- trigonal BaScIrO6 in P312, (11-20)-oriented surface, slab thickness = 5.3 Å: r2SCAN+rVV10 largest local spin magnetic moment μ_spin 0.000 Bohr magnetons